Calculated properties

Calculations on SnF₄ [C2/c, No. 15] with LDA yield a computed smallest direct gap of 3.208 eV.
Calculations on Zr₃TiV₂Ge₄ [Amm2, No. 38] with PBEsol yield a computed VBM–CBM gap of 0.00 eV.
Calculations on Sc₂Hg₃Sb₄ [P4̄3m, No. 215] (+3.6% uniaxial strain along [110]) with r²SCAN yield a hole conductivity effective mass (directional harmonic mean) of 0.132 m_e, a ΔE vs. the undeformed cell of 4.829 meV per atom and an axial stress under uniaxial loading (tensile positive) of 1.388 GPa.
Calculations on C6H10N4O [P-1] with r²SCAN yield a CBM effective mass of 2.68 m_e.
With MS-PBEl, we obtain for Pd₃IrTe₆ [Cm, No. 8] (remark: doubtful: it includes the strain energy of another functional's geometry) a ΔEf of -0.29 eV per atom.
With LDA, we obtain for LaOs2Ga2C [P4/mmm] (remark: without LO-TO splitting) a maximum zone-center phonon frequency (no LO-TO splitting) of 564 cm^-1.
Calculations on LiCa₂AgCl₆ [R3, No. 146] (at 1.5 GPa) with r²SCAN yield a CBM effective mass of 0.53 m_e.
Calculations on C₂₈H₁₀F₈S₄ [P2₁/c, No. 14] with optB88-vdW yield a computed smallest direct gap of 1.855 eV.
With HSE12, we obtain for SrCa₅Se₆ [C2/m, No. 12] a computed smallest direct gap of 4.038 eV.
Calculations on C8H6N2O2S4 [P-1] with r2SCAN+D3(BJ)-ATM yield a hole conductivity effective mass (directional harmonic mean) of 0.842 m_e.
With PBEsol, we obtain for Rb₂MnCl₄ [I4/mmm, No. 139] a maximum site-projected spin moment of 4.424 μB, an E_MCA (positive: easy axis, negative: easy plane) of -0.004 meV per atom, an E_MCA/V (easy axis positive) of -0.024 MJ/m³ and an orbital moment of the most magnetic element of 0.002 μB. As measured, it has an ordered moment of 4.4 μB (tetragonal, for Mn, 4.2 K).
Calculations on Ga₅NAs₃P [R3m, No. 160] with r²SCAN yield a D_calc of 5.152 g/cm³, an avg. NN distance rNN of 2.280 angstrom, a unit cell dimension a of 3.837 angstrom, a c-axis length of 46.91 angstrom and a mean distance d_avg of the 4 nearest atoms from the P site of 2.353 angstrom.
Calculations on CsLiInBi [R3m, No. 160] with HSE06 yield a ΔEf of -0.39 eV per atom.
Calculations on BaMnSb2O8 [C2/m] (spins 120° spiral) with LDA yield a net magnetic moment μ of 0.00 μB per atom.
With r²SCAN, we obtain for LaNiO₆Br [P312, No. 149] (remark: not the ground state; doubtful) a hole conductivity effective mass (directional harmonic mean) of 4.038 m_e.
With vdW-DF, we obtain for HfNbS₂Te₂ [P3m1, No. 156] an average DOS within approximately ±0.2 eV of the Fermi level of 0.615 states/eV per atom.
Calculations on Ge2N2O [Imm2] (+2% biaxial strain in the (100) plane, other dimensions held) with PBEsol yield a wavenumber of the lowest-lying optical phonon at the Brillouin zone centre (negative if imaginary) of 170.3 cm^-1, a mean electronic dielectric constant ε∞ of 4.132 and a direction-averaged n(0) of 2.033. In the lab, Ge2N2O (phase not stated) shows a refractive index of 1.8 (film, GeO2 layer nitrided by long ammonia anneal).
Calculations on Pt₂SeS [P4/mmm, No. 123] with PBEsol yield an average DOS within approximately ±0.2 eV of the Fermi level of 0.492 states/eV per atom and an average Fermi velocity of 10.74 10⁵ m/s.
Calculations on CdTeO4 [Pmn21] with MACE-MPA-0 (machine-learned potential) yield an atomic volume of 15.4 Å³/atom.
With PBEsol, we obtain for fcc Ir [Fm3̄m, No. 225] an average DOS within approximately ±0.2 eV of the Fermi level of 0.899 states/eV per atom and an average Fermi velocity of 7.988 10⁵ m/s.
Calculations on Nd2MnIr4As3 [P-4m2] with HSE06 yield an average DOS within approximately ±0.2 eV of the Fermi level of 0.300 states/eV per atom, a spin polarisation in the vicinity of the Fermi level of -6.66 % and a maximum site-projected spin moment of 3.833 μB.
Calculations on Sc₂PAs [R3̄m, No. 166] with r²SCAN yield an average DOS within approximately ±0.2 eV of the Fermi level of 0.110 states/eV per atom, a shear modulus (VRH average) of 64.79 GPa, a Hill Young's modulus EH of 158.9 GPa, a C11 of 178.2 GPa, a C12 of 49.92 GPa and a C13 of 61.76 GPa.
With r2SCAN+D3(BJ), we obtain for MgGeO₃ [P2₁/m, No. 11] (+3% uniaxial strain along [010], other dimensions held) a CBM effective mass of 0.38 m_e.
Calculations on RbBrCl2 [R-3m] (-1% biaxial strain in the (0001) plane) with GW (G0W0@PBE) yield a computed smallest direct gap of 5.253 eV.
With r²SCAN, we obtain for PbHfO₃ [Ima2, No. 46] a CBM effective mass of 0.42 m_e.
Calculations on Ti₂Cu₃ [I4/mmm, No. 139] (+2.25% shear strain between [001] and [100]) with HSE06 yield a net magnetic moment μ of 0.31 μB per atom.
With PET-OMat-S (machine-learned potential), we obtain for Rb₂BaPb₂Te₄ [C2/m, No. 12] a ΔEf of -0.91 eV per atom.
Calculations on Sn₃O₄ [Pbam, No. 55] with r²SCAN yield a computed smallest direct gap of 1.326 eV.
Calculations on M-Nb₂O₅ (-2% uniaxial strain along [110]) with HSE06 yield a CBM effective mass of 0.52 m_e. In experiments on unstrained Nb2O5 (phase not stated), the electron mass is 3 m_e (density-of-states).
With PET-MAD-S 1.6 (machine-learned potential), we obtain for ZnAl₂SnN₄ [Pm, No. 6] (+1% biaxial strain in the (001) plane) a ΔE vs. the undeformed cell of 2.604 meV per atom and a half-trace of the in-plane stress tensor (compression negative) of 3.476 GPa.
Calculations on Mn₄NbPtC₂ [Immm, No. 71] with r²SCAN yield a net magnetic moment μ of 0.68 μB per atom.
With PBEsol, we obtain for MnNi₆Zn [P6̄m2, No. 187] an average DOS within approximately ±0.2 eV of the Fermi level of 1.056 states/eV per atom, a spin polarisation in the vicinity of the Fermi level of -30.65 % and a maximum site-projected spin moment of 3.031 μB.